HSE06 on r²SCAN geometries run on amorphous InGaZnO4 of low density (4.75 g/cm³), O atom (bonded to 2 Ga and 1 Zn at 1.83 to 1.95 Å), defect-free, quenched sample 8 (remark: such values missed their lab check; a learned potential made the glass; the sign means little, as η is near 1) finished: electric quadrupole coupling constant C_Q of the O-17 nucleus = -5.29 MHz
DFT (r2SCAN) run on amorphous mixed oxide of indium, gallium and zinc in the atomic proportions 1:3:6, O atom (bonded to 1 Ga and 2 Zn; 3.07 Å from the defect) at an O vacancy holding two H (charge +2; as one H on metal and a hydroxyl; the missing O was bonded to 1 Ga and 3 Zn; nearest metals Ga at 1.8 Å, Zn at 2.1 Å, Zn at 2.3 Å, Zn at 2.8 Å and Zn at 3.3 Å) (remark: such values missed their lab check; a learned potential made the glass; the structure isn't a minimum in HSE06) finished: electric quadrupole coupling constant C_Q of the O-17 nucleus = 4.16 MHz, electric field gradient asymmetry parameter = 0.04
r²SCAN with semicore states run on amorphous mixed oxide of indium, gallium and zinc in the atomic proportions 4:1:1, O atom (bonded to 2 In and 1 Ga at 1.83 to 2.16 Å), defect-free, quenched sample 3 (remark: such values missed their lab check; a learned potential made the glass) finished: electric quadrupole coupling constant C_Q of the O-17 nucleus = 4.39 MHz